DFT results

[PBEsol] Nb₅Co₅RuPt [Imm2]: calculated band gap = 0.0 eV
[HSE03] CrGeO₄ [I4₁md], (100) surface, t_film = 9.3 Å (remark: doubtful): calculated band gap = 0.7 eV
[HSE06] CdCo2F6 [P-31m], (10-11) surface, 13.2 Å film: calculated band gap = 3.8 eV
[HSEsol] Na₂TiO₃, thin (001)-oriented layer, approx. thickness 8 Å, K instead of the outermost Na: calculated band gap = 4.5 eV
[LDA] NiAg2Cu4 [Cm]: calculated band gap = 0.0 eV
[PBEsol] Ag₅Al₃ [C2/m], (100) surface, t_film = 9.2 Å: calculated band gap = 0.0 eV
[r2SCAN] Au₅Ag₂Al [Pbam], (100) surface, t_film = 8.4 Å: calculated band gap = 0.0 eV
[HSE06] Ti₈Nb [I4/mmm]: calculated band gap = 0.0 eV